DFT results

Compound & Space group & Case & Functional & Remark & Result \\
\hline
CsNaY2Se4 & P-6m2 & - & PET-OMAD-S (machine-learned potential) & - & volume 28.1 Å³ per atom \\
Fr$_2$K$_2$Br$_3$Cl & Pm, monoclinic & - & DFT-PBEsol & - & aggregate shear-wave velocity V$_S$ 1.270 km s⁻¹; θ$_D$^el 122.9 K \\
Al$_3$NPAs & P3m1, trigonal & uniaxial strain ∥ [1$\bar{1}$00]: +2% & CAM-B3LYP & - & calculated minimum vertical band gap 2.899 eV; elastic strain energy 1.465 meV per atom; σ$_{uniaxial}$ (tensile > 0) 0.024 GPa \\
K$_2$NaNbO$_4$ & I$\bar{4}$, tetragonal & - & WC & doubtful: it includes the strain energy of another functional's geometry & formation energy per atom -2.21 eV/atom \\
LiThNS & R$\bar{3}$m, rhombohedral & - & optB88-vdW & - & conduction-band effective mass 0.69 mₑ \\
ZrTiCu & Imma, orthorhombic & - & DFT (r2SCAN) & - & DOS within ~0.2 eV of E$_F$ 1.467 states/eV per atom; isotropically averaged Drude plasma energy 3.385 eV; orientation-averaged ρλ product 11.02 10⁻¹⁶ Ω m² \\
InCrO$_2$ & R$\bar{3}$m, rhombohedral & +1.5% (11$\bar{2}$0) biaxial strain, out-of-plane dimension fixed & DFT-PBEsol & doubtful & spin polarization near the Fermi level 70.37 % \\
Ba$_2$Ag$_5$SbSe$_5$S & Cm, monoclinic & - & SevenNet-0 (machine-learned potential) & - & lowest zone-center optical phonon frequency (negative if imaginary) -105.8 cm^-1 \\
CaCdAgIn & F$\bar{4}$3m, cubic & - & hybrid DFT (HSE06) & - & lowest zone-center optical phonon frequency (negative if imaginary) 72.59 cm^-1 \\
RbHgF & P4/nmm, tetragonal & - & DFT-PBEsol & - & volume 25.2 Å³ per atom \\
Ca$_3$BeN$_2$O & P4/mmm, tetragonal & - & DFT (r2SCAN) & without LO-TO splitting & highest-frequency Γ mode without LO–TO splitting 1249 cm^-1 \\
Bi$_2$S$_2$Se & R$\bar{3}$m, rhombohedral & - & rMGGAC & - & conduction-band effective mass 0.25 mₑ \\
RbTlHfF$_6$ & P312, trigonal & - & PET-MAD-S 1.6 (machine-learned potential) & - & elastic stiffness c44 7.58 GPa; Poisson's ratio ν$_H$ in the Hill approximation 0.334; longitudinal sound velocity v$_l$ (polycrystalline) 2.361 km s⁻¹; aggregate shear-wave velocity V$_S$ 1.179 km s⁻¹; θ$_D$^el 142.7 K \\
Ca$_2$CdSeO$_6$ & R$\bar{3}$, rhombohedral & - & DFT-PBEsol & - & volume 12.0 Å³ per atom \\
B$_3$As$_2$Sb & Imm2, orthorhombic & +2.4% isotropic strain within the (010) plane & PET-OMat-S (machine-learned potential) & - & volume 16.0 Å³ per atom \\
AgCuCdSiTe$_4$ & I$\bar{4}$, tetragonal & - & CAM-B3LYP+SOC & - & lowest zone-center optical phonon frequency (negative if imaginary) 44.53 cm^-1 \\